Within PET-OMAD-S (machine-learned potential), Ga2InSbAs2 [P3m1] (remark: without LO-TO splitting) is found to have a maximum zone-center phonon frequency (no LO-TO splitting) of 244 cm-1.
Within EAM (force field), AlNiCo2 [Pmmm] (remark: doubtful: it relaxed to a cell whose proportions differ from the given one's by over 8%; without LO-TO splitting) is found to have a maximum zone-center phonon frequency (no LO-TO splitting) of 314 cm-1.